Computed values

## GaTe [R3m, No. 160], two-dimensional (2D) nanosheet, 4L
SCAN results
remark: doubtful
ionization energy: 4.81 eV
measured: GaTe (C2/m): ionisation energy = 4.95 eV

## zinc-blende CuCl(110) [F-43m, No. 216], slab thickness = 9.6 Å
PBE results
ionization energy: 5.23 eV

## ordered MoS$_{0.5}$Se$_{1.5}$ [Pmn2$_{1}$, No. 31], two-dimensional (2D) nanosheet, thickness 1 layer
HSEsol results
remark: doubtful
ionization energy: 6.08 eV

## Bi2Te2Se [R3m], sheet, 1 layer
RPBE+D3 results
remark: doubtful
ionization energy: 5.30 eV